Calculated properties

| Compound | System | Theory | Remark | Result |
|---|---|---|---|---|
| OH-terminated amorphous HfO2 (6.7 OH nm⁻²) | N atom (bonded to 2 C and Hf) of intact adsorbed HfCp(NMe2)3, adsorption density 0.84 nm⁻² | PBEsol ΔSCF on r²SCAN+rVV10 geometries | not checked against measurements; one small patch, and a learned potential made the glass; at best metastable, as a reacted form is lower; a bond of the surface opens | core-level N 1s binding-energy shift relative to N bonded to 2 C and Hf in gaseous HfCp(NMe2)3, a mean over 3 such atoms -0.72 eV |
| clean monoclinic ZrO2(-111) surface | N atom (bonded to 3 Si, and to Zr of the surface) of intact adsorbed trisilylamine, adsorption density 0.75 nm⁻² | r²SCAN ΔSCF on r²SCAN+rVV10 geometries | not checked against measurements; at best metastable, as a reacted form is lower | XPS chemical shift of N 1s vs. N bonded to 3 Si in SiH3(NSi2H6)(g) -1.48 eV; initial-state term of ΔE_B(N 1s) relative to N attached to 3 Si in SiH3(NSi2H6) gas 0.09 eV; final-state contribution to the N 1s core-level shift relative to N bonded to 3 Si in gas-phase SiH3(NSi2H6) -1.57 eV |
| amorphous SiO2 with 4.1 Si-CH3 per nm² | N atom (in NO; bonded to O, and to C of the surface) of reacted NO (turned into CH3NO (with CH3 from the slab, on Si)), coverage 0.69 per nm² | PBEsol ΔSCF on r²SCAN+rVV10 geometries | not checked against measurements; one small patch, and a learned potential made the glass; other products may be lower; less sure, as electrons probably drifted into a level that the hole pulls down; about the mean of a spin-split line | XPS chemical shift of N 1s vs. N bonded to 3 H in NH3(g) 0.18 eV |